First-principles data

| formula | symmetry | system | method | result |
|---|---|---|---|---|
| B2PAs | I-42d | - | DFT-PBEsol | elastic-constant Debye temperature T$_{D}$ 824.2 K |
| BiSb$_{7}$O$_{12}$ | P1 | - | SevenNet-l3i5+D3(BJ) (machine-learned potential) | mean atomic volume 15.9 Å³/atom |
| NiZrSi$_{3}$ | Cmmm | - | PET-OMat-S (machine-learned potential) | mean atomic volume 15.1 Å³/atom |
| Ni4CoAl5 | P4/mmm | - | PET-OMat-S (machine-learned potential) | elastic constant C$_{44}$ 123.2 GPa; ν$_{VRH}$ 0.299; v$_{L}$ (polycrystal) 6.595 km/s; polycrystalline shear wave velocity 3.529 km/s; elastic-constant Debye temperature T$_{D}$ 513.3 K |
| SnCoCu$_{2}$S$_{4}$ | Fmm2 | ε_[010] = -1%, uniaxial | DFT-PBEsol | net spin moment 0.00 Bohr magnetons per atom |
| VS$_{2}$ | - | two-dimensional (2D) nanosheet | DFT-PBEsol | lowest optical phonon frequency at Γ (imaginary shown as negative) 251.2 1/cm |
| ordered WMo$_{2}$Al$_{0.5}$Ga$_{0.5}$ | P$\bar{1}$ | ordered P$\bar{1}$ structure | SevenNet-0 (machine-learned potential) | mean atomic volume 15.5 Å³/atom |
| CaTl2Se2O8 | R-3m | - | DFT (r2SCAN) | mean atomic volume 15.9 Å³/atom |